compound  space group  system  theory  remark  result
CdHgZnTe<sub>3</sub>  Imm2, orthorhombic  -  HSE06@PBE  -  calculated band gap 1.05 eV
ZrMoN<sub>2</sub>  P-6m2, hexagonal  B<sub>N</sub> defect, site fraction 1/18  r2SCAN  -  substitution energy 0.99 eV
BiSbSe<sub>3</sub>  R3m, rhombohedral  two-dimensional structure, layer count 1  r2SCAN+D3(BJ)  doubtful  electron affinity 4.90 eV
ZnSnO<sub>3</sub>  C2/m, monoclinic  (100) surface plane, 12.6 Å thick film  PBE+D3  -  surface energy 0.97 J/m2